Calculations on C16H6CuN8 (P-1) with r²SCAN+rVV10 yield an electrons per atom (filled shells, Cu 3d) of 9.6, a band centre from the Fermi level (filled shells, Cu 3d) of -1.07 eV, an electrons per atom (filled shells, C 2p) of 2.6, a band centre from the Fermi level (filled shells, C 2p) of -6.18 eV, an electrons per atom (filled shells, N 2p) of 3.6 and a band centre from the Fermi level (filled shells, N 2p) of -4.55 eV.